First-principles data

r²SCAN run on oxygen vacancy near the SiO₂/Si(111) interface, a-SiO₂ side, 3.8 Å from interface 2, site with 2 Si nearest neighbors (remark: one site in one model; shallow levels aren't counted) finished: stable defect charge state q from VBM to CBM of Si = 0.00 e
r²SCAN run on oxygen vacancy near the HfO₂/Si(001) interface, amorphous HfO₂ side, 5.3 Å from Si/HfO₂ interface 1 at the upper Si(001) face, site coordinated to 3 Hf (remark: one site in one model; shallow levels aren't counted; the defect moves or rebonds away from this site; a lower structure may be missing) finished: stable defect charge state q from VBM to CBM of Si = 2 e
HSE run on V_O near an interface of HfO₂/SiO₂/Si(110), 1.0 Å into the amorphous SiO2 from interface 2, the first interface of SiO2 with HfO2, at a site bonded to 2 Hf + 1 Si (remark: one site in one model; shallow levels aren't counted) finished: stable defect charge state q from VBM to CBM of Si = 0.00 e
HSE run on regular homopolar Si-Si bond near the Si₄O₅N₂/Si(001) interface, 1.0 Å from interface 1 on the Si side (remark: one site in one model; shallow levels aren't counted) finished: stable defect charge state q from VBM to CBM of Si = 0.00 e
TASK run on nitrogen vacancy with added hydrogen near the interface between Si₃N₄ and (001) silicon, 0.1 Å from interface 1 on the Si side (remark: one site in one model; shallow levels aren't counted; includes a wider rearrangement of the stack) finished: stable defect charge state q from VBM to CBM of Si = 0.00 e
HSE run on Si DB (back bonds: 2 Si, 1 O) + F near the Al₂O₃/Si(001) interface, d = 0.6 Å into Si, interface 2: lower Si(001)/Al₂O₃ (remark: one site in one model; shallow levels aren't counted; a lower structure may be missing) finished: stable defect charge state q from VBM to CBM of Si = 0.00 e